{"formula": "CaPdPtGe2", "sg": "P4/nmm", "xc": "r²SCAN", "E_f [eV per atom]": -0.79}